{"formula": "Mg₈Hg₃BeSe₁₂ (magnesium mercury beryllium selenide)", "sg": "P1, no. 1", "xc": "HSEsol", "theoretical VBM–CBM gap [eV]": 2.4}
{"formula": "Na2Gd2Sb2Se9", "sg": "C2/m", "xc": "HSE", "theoretical VBM–CBM gap [eV]": 1.2}